With r2SCAN+rVV10, we obtain for Sc5Se2 (C2/c, monoclinic) a theoretical density of 4.16 g/cm^3, an energy relative to competing phases of 77 meV atom⁻¹, a cohesive energy (E_coh) of 4.77 eV atom⁻¹ and a total density of states (TDOS) at E_F of 0.93 per eV per atom. Calculations on SrS3 (P-421m) with r²SCAN yield a theoretical density of 3.38 g/cm^3, an energy relative to competing phases of 40 meV atom⁻¹ and a cohesive energy (E_coh) of 3.86 eV atom⁻¹. Calculations on Mg8Hg8Zn16CSe32 (Cm) (no spin) with r2SCAN+rVV10 yield a theoretical density of 5.63 g/cm^3 and a cohesive energy (E_coh) of 2.90 eV atom⁻¹. Calculations on Rh8Ru (I4/mmm, tetragonal) with r²SCAN yield a theoretical density of 12.46 g/cm^3, an energy relative to competing phases of -1 meV atom⁻¹, a cohesive energy (E_coh) of 5.54 eV atom⁻¹ and a total density of states (TDOS) at E_F of 1.03 per eV per atom. With r²SCAN, we obtain for Ti3MoRe2 (Cmmm) a theoretical density of 11.15 g/cm^3, an energy relative to competing phases of 81 meV atom⁻¹, a cohesive energy (E_coh) of 6.08 eV atom⁻¹ and a total density of states (TDOS) at E_F of 1.21 per eV per atom. With r²SCAN, we obtain for perovskite GaLuO3 a theoretical density of 9.12 g/cm^3, an energy relative to competing phases of 35 meV atom⁻¹ and a cohesive energy (E_coh) of 6.11 eV atom⁻¹. In the lab, GaLuO3 (phase not stated) shows a density of 8.8 g/cm³. With r2SCAN+rVV10, we obtain for BiZrSc (I4/mmm, tetragonal) a theoretical density of 7.97 g/cm^3, an energy relative to competing phases of 5 meV atom⁻¹, a cohesive energy (E_coh) of 4.84 eV atom⁻¹ and a total density of states (TDOS) at E_F of 1.03 per eV per atom. With r2SCAN+rVV10, we obtain for RbCuPdS5 (P21/m) a theoretical density of 4.00 g/cm^3, an energy relative to competing phases of -25 meV atom⁻¹ and a cohesive energy (E_coh) of 3.65 eV atom⁻¹. With r²SCAN, we obtain for lithium praseodymium double tungstate (P-1, triclinic) a theoretical density of 6.76 g/cm^3 and an energy relative to competing phases of -7 meV atom⁻¹. Calculations on Y2RhSi (Amm2) with r²SCAN yield a theoretical density of 5.85 g/cm^3, an energy relative to competing phases of 31 meV atom⁻¹, a cohesive energy (E_coh) of 5.48 eV atom⁻¹ and a total density of states (TDOS) at E_F of 0.59 per eV per atom. Calculations on In3SbSe2 (Immm, orthorhombic) with r²SCAN yield a theoretical density of 6.59 g/cm^3, an energy relative to competing phases of 101 meV atom⁻¹, a cohesive energy (E_coh) of 2.90 eV atom⁻¹ and a total density of states (TDOS) at E_F of 0.28 per eV per atom. Calculations on ReW8Al7O32 (P1, triclinic) with r2SCAN+U yield a theoretical density of 8.03 g/cm^3 and an energy relative to competing phases of 26 meV atom⁻¹. With r2SCAN+rVV10, we obtain for SnPdY (Pnma, orthorhombic) a theoretical density of 7.98 g/cm^3, an energy relative to competing phases of -54 meV atom⁻¹, a cohesive energy (E_coh) of 5.10 eV atom⁻¹ and a total density of states (TDOS) at E_F of 0.42 per eV per atom. With r²SCAN, we obtain for Sr3N2 (Ia-3) a theoretical density of 4.20 g/cm^3, an energy relative to competing phases of 20 meV atom⁻¹ and a cohesive energy (E_coh) of 3.65 eV atom⁻¹. Calculations on SnSr6O8 (Fm-3m, cubic) with r²SCAN yield a theoretical density of 4.93 g/cm^3, an energy relative to competing phases of 30 meV atom⁻¹ and a cohesive energy (E_coh) of 5.22 eV atom⁻¹. Calculations on Hg8Cd15MoSe16S8 (P1) with r2SCAN+rVV10 yield a theoretical density of 6.21 g/cm^3, an energy relative to competing phases of 104 meV atom⁻¹, a cohesive energy (E_coh) of 2.58 eV atom⁻¹ and a total density of states (TDOS) at E_F of 0.06 per eV per atom.